r2SCAN gives the (10-1) surface of Mo3O6F2 [P2/m] (remark: perhaps lowered by a distortion) a surface energy of 0.71 J/m².
r2SCAN predicts that the (11-21) surface of ordered CdTe0.75S0.25 [P3m1] has a surface energy of 0.32 J/m².
r2SCAN+rVV10 predicts that the (101) surface of ordered CsBr0.5Cl2.5 [P21/m] has a surface energy of 0.21 J/m².
r2SCAN predicts that the (201) surface of tantalum manganese boride Ta2MnB2 [P4/mbm] has a surface energy of 3.11 J/m².
r2SCAN+rVV10 predicts that the (110) surface of CsRuC3N3 [P4bm] has a surface energy of 0.66 J/m².
r2SCAN gives the (010) surface of Zr9S2 [P21/c] a surface energy of 1.62 J/m².
r2SCAN predicts that the (310) surface of copper aluminum sulfide CuAl2S4 [Fd-3m] (remark: perhaps lowered by a distortion) has a surface energy of 0.50 J/m².
r2SCAN gives the (10-14) surface of CoScB2O6 [R-3] (NSP calculation) a surface energy of 1.13 J/m².
r2SCAN gives the (010) surface of titanium silicide Ti5Si4 [Pnma] a surface energy of 1.91 J/m².
r2SCAN+D4 predicts that the (0001) surface of SiI2 [R-3m] has a surface energy of 0.09 J/m².
r2SCAN gives the (110) surface of Pb2GeTa4O13 [P21] a surface energy of 1.07 J/m².
r2SCAN predicts that the (100) surface of ZnO2 [Pa-3] has a surface energy of 0.80 J/m².